[DFT-PBEsol] Cu₆Pt [C2/m]: theoretical E_g = 0.00 eV
[MACE-MPA-0 (machine-learned potential)] MoW₂Si₆ [C2/m]: cell volume per atom = 13.5 Å³/atom
[PET-OMat-S (machine-learned potential)] VSc₂N₃ [P-3m1]: lowest zone-centre optic mode frequency (negative when imaginary) = 165.0 cm^-1
[DFT-r2SCAN] Zr3CN2 [I4/mmm], neutral Zr vacancy (next to 1 C and 5 N), 30-atom cell, from the pure elements: ΔE_f = 3.78 eV